compound & symmetry & theory & result \\
\hline
C$_{17}$H$_{11}$Cl$_2$N$_3$O & No. 2 & r2SCAN + SOC & spin-orbit-induced spin splitting in the valence band 0.00 meV; valence-band spin-splitting strength α$_v$ 0.00 eV Å; conduction-band spin splitting Δ$_c$ 0.00 meV; conduction band spin splitting parameter α$_c$ 0.00 eV Å \\
HgMnI$_2$ & No. 166 & r2SCAN+U+rVV10 & cell volume per atom 34.8 Å^3/atom \\